DFT results

| crystal | space group | theory | result |
|---|---|---|---|
| CsSm2AgS4 | Cmcm | r²SCAN+rVV10 | electric field gradient V_zz at Cs -3.22 ×10²¹ V/m²; electric field gradient asymmetry η at the cesium nucleus 0.30; Cs quadrupolar coupling magnitude 0.267 MHz; highest pure quadrupole resonance frequency of cesium 0.057 MHz; electric field gradient V_zz at Ag -4.53 ×10²¹ V/m²; electric field gradient asymmetry η at the silver nucleus 0.21 |
| KPrTe2 | No. 166 | r²SCAN+rVV10 shifted to the HSE06 gap | real part of the refractive index at 589 nm with the electric field perpendicular to c 2.94; refractive index n_c at 589 nm 2.61 |
| Mg3RuRh2Sn3 | P-62m | DFT (r2SCAN) | Ru 4d PDOS per atom integrated over occupied states 7.7; occupied Ru 4d band center relative to the Fermi level -2.26 eV; Rh 4d PDOS per atom integrated over occupied states 8.7; occupied Rh 4d band center relative to the Fermi level -2.15 eV; Sn 5s PDOS per atom integrated over occupied states 1.5; occupied Sn 5s band center relative to the Fermi level -7.89 eV |
| C10H8Cl2CoN2 | No. 2 | r²SCAN+rVV10 | electron density-of-states effective mass 6.0 mₑ; 300 K effective density of conduction-band states N_C 3.7e+20 per cm³; energy separation to the next conduction band of the same spin 0.01 eV; energy of the opposite-spin conduction band minimum above the CBM 0.14 eV; hole effective mass 39 mₑ; hole DOS mass m_dh 13 mₑ |